crystal  symmetry  case  method  result
PdNiCo2Zr2  C2/m, monoclinic  -  PBEsol  density of electronic states g(E) within roughly 0.2 eV on either side of the Fermi level 1.151 states/eV per atom; G_VRH 89.46 GPa; polycrystalline Young's modulus (Hill) 232.8 GPa; Hill-averaged Poisson ratio 0.301; longitudinal wave velocity of the polycrystalline aggregate 5.876 km/s; transverse acoustic velocity v_T in polycrystalline form 3.136 km/s
NiPdO2  R-3m, rhombohedral  under biaxial strain of +1% in the (0001) plane  r2SCAN  density of electronic states g(E) within roughly 0.2 eV on either side of the Fermi level 0.598 states/eV per atom; ⟨v_F⟩ 3.047 10⁵ m/s; energy relative to the unstrained structure 2.160 meV per atom; mean biaxial stress (tension positive) 3.166 GPa
AlCo3W2  Cmmm, orthorhombic  -  PBEsol  density of electronic states g(E) within roughly 0.2 eV on either side of the Fermi level 0.723 states/eV per atom; G_VRH 118.9 GPa; polycrystalline Young's modulus (Hill) 310.5 GPa; Hill-averaged Poisson ratio 0.306; longitudinal wave velocity of the polycrystalline aggregate 5.745 km/s; transverse acoustic velocity v_T in polycrystalline form 3.037 km/s
In5N4P  R3m, rhombohedral  at a pressure of 5 GPa  LDA  density of electronic states g(E) within roughly 0.2 eV on either side of the Fermi level 0.063 states/eV per atom
PbZnAsSb  Cc, monoclinic  -  r2SCAN+SOC  density of electronic states g(E) within roughly 0.2 eV on either side of the Fermi level 0.065 states/eV per atom
InAl3N3P  P3m1  -  PBEsol  density of electronic states g(E) within roughly 0.2 eV on either side of the Fermi level 0.087 states/eV per atom
Zn3YCa2  P4/mmm, tetragonal  -  optB88-vdW  density of electronic states g(E) within roughly 0.2 eV on either side of the Fermi level 0.738 states/eV per atom
GaIn3NAs3  P3m1, trigonal  -  LDA  density of electronic states g(E) within roughly 0.2 eV on either side of the Fermi level 0.115 states/eV per atom
TiZrHfTeSe5  P1, triclinic  in the HfZrTiTeS5 lattice  r2SCAN+D3(BJ)  density of electronic states g(E) within roughly 0.2 eV on either side of the Fermi level 0.149 states/eV per atom
Pt2Ta2Sr  I4/mmm, tetragonal  -  r2SCAN  density of electronic states g(E) within roughly 0.2 eV on either side of the Fermi level 0.508 states/eV per atom; ħω_p (directional average) 4.191 eV; intraband plasma frequency ω_p (E ∥ ab) 4.163 eV; c-axis unscreened plasma energy 4.245 eV; orientation-averaged ρλ product 16.34 10⁻¹⁶ Ω m²; basal-plane ρλ 17.14 10⁻¹⁶ Ω m²
B2 AlNi  -  sheared by +6.75% between the [001] and [110] axes  r2SCAN+rVV10  density of electronic states g(E) within roughly 0.2 eV on either side of the Fermi level 0.398 states/eV per atom; ⟨v_F⟩ 7.316 10⁵ m/s; energy relative to the unstrained structure 23.86 meV per atom; tangential stress 9.525 GPa
AgPd2W  P4/mmm, tetragonal  under biaxial strain of +0.75% in the (001) plane  r2SCAN  density of electronic states g(E) within roughly 0.2 eV on either side of the Fermi level 0.446 states/eV per atom; ⟨v_F⟩ 5.779 10⁵ m/s; energy relative to the unstrained structure 1.508 meV per atom; mean biaxial stress (tension positive) 2.230 GPa
AlPtSi  F-43m, cubic  -  PBEsol  density of electronic states g(E) within roughly 0.2 eV on either side of the Fermi level 0.328 states/eV per atom; ⟨v_F⟩ 9.283 10⁵ m/s; G_VRH 39.82 GPa; polycrystalline Young's modulus (Hill) 110.3 GPa; stiffness matrix element C11 193.4 GPa; stiffness matrix element C12 142.2 GPa
PtAg3Zn4  P4/mmm  -  r2SCAN-L  density of electronic states g(E) within roughly 0.2 eV on either side of the Fermi level 0.287 states/eV per atom
Cu2AuSbS4  I-42m, tetragonal  +2% [001] uniaxial strain, lateral dimensions fixed  r2SCAN  density of electronic states g(E) within roughly 0.2 eV on either side of the Fermi level 0.113 states/eV per atom; energy relative to the unstrained structure 2.391 meV per atom; uniaxial normal stress (compression negative) 1.798 GPa
AlAgZr  I4mm, tetragonal  -  PBEsol  density of electronic states g(E) within roughly 0.2 eV on either side of the Fermi level 0.492 states/eV per atom; ⟨v_F⟩ 4.367 10⁵ m/s; G_VRH 55.28 GPa; polycrystalline Young's modulus (Hill) 143.1 GPa; stiffness matrix element C11 164.4 GPa; stiffness matrix element C12 88.93 GPa